1. InAu2Sb (space group Pm): HSEsol+SOC (remark: doubtful: it relaxed to a cell whose proportions differ from the given one's by over 8%) density of states within about 0.2 eV of the Fermi energy 0.331 states/eV per atom, average v$_F$ 10.02 10⁵ m/s
2. CsMgZn3Sb3 (space group Pmm2): MACE-MPA-0 (machine-learned potential) (remark: without LO-TO splitting) ω$_{max}$(Γ) 238 cm⁻¹
3. Pb$_2$ZnMgAs$_4$ (space group I-4, No. 82): vdW-DF3-opt1 atomic volume 27.9 Å3/atom
4. Au2AgZn (space group P4/mmm), at 12 GPa: HISS atomic volume 15.4 Å3/atom
5. In$_2$SMoO$_8$ (space group Cmmm, No. 65): GGA-PBEsol CBM effective mass 1.06 m_e
6. c-Zr$_3$N$_4$ (space group I-43d, No. 220), ε$_{biax}$ = +1% in the (001) plane: Hartree-Fock (remark: without LO-TO splitting) ω$_{max}$(Γ) 766 cm⁻¹
7. NbHf$_2$C$_3$ (space group C2/m, No. 12): DFT-LDA theoretical energy band gap 0.00 eV
8. YKS$_2$ (space group P-3m1, No. 164): r2SCAN+D3(BJ) average ε$_∞$ 4.359, long-wavelength refractive index n$_∞$ averaged over polarisation directions 2.088, n$_e$ − n$_o$ -0.230
9. Sb$_2$S$_2$Te (space group R-3m, No. 166): r2SCAN+D3(BJ) atomic volume 26.8 Å3/atom
10. FeNi4 (space group Immm), +1.5% biaxial strain in the (100) plane: r²SCAN lowest q = 0 optical phonon frequency ν$_{opt}$ (minus sign if imaginary) 120.2 cm⁻¹
11. SnCa$_3$Sr$_3$S$_8$ (space group R-3m, No. 166): r2SCAN+D3(BJ)-ATM CBM effective mass 0.37 m_e
12. Hf$_2$S (space group P6$_3$/mmc, No. 194), uniaxial [11-20] strain of +2.4%: GGA-PBEsol density of states within about 0.2 eV of the Fermi energy 0.422 states/eV per atom, strain-induced change in total energy 4.808 meV/atom, applied uniaxial stress (σ > 0 for tension) 3.490 GPa
13. InAl5N4As2 (space group R3), +1.6% biaxial strain in the (0001) plane: evGW@r2SCAN theoretical E$_g$ (direct) 2.791 eV
14. CuCoP (space group F-43m): r2SCAN+rVV10 (remark: doubtful: a missing or small moment may come from starting with too little spin, or none) density of states within about 0.2 eV of the Fermi energy 0.766 states/eV per atom, average v$_F$ 4.702 10⁵ m/s
15. TiZr$_3$N$_2$ (space group Amm2, No. 38): PET-MAD-S 1.6 (machine-learned potential) (remark: without LO-TO splitting) ω$_{max}$(Γ) 543 cm⁻¹
16. CoFeWSi (space group F-43m, No. 216): PET-OMat-S (machine-learned potential) (remark: without LO-TO splitting) ω$_{max}$(Γ) 273 cm⁻¹